We ran r2SCAN+U on F6K2MnSn (R-3) and found that its Mn spin moment magnitude (with SOC) is 4.25 μB.

When Cs2O3Pu (Cmc21) is calculated with r2SCAN+U, the Pu spin moment magnitude (with SOC) is 3.10 μB.

We ran r²SCAN on Cu2HgO8Ra2Tl2 (I4mm) and found that its Cu spin moment magnitude (with SOC) is 0.50 μB.

We ran r2SCAN+U on RbGaUBr6 (P-31c) and found that its U spin moment magnitude (with SOC) is 1.86 μB and its net spin magnetic moment including spin–orbit interaction is 1.90 μB per formula unit.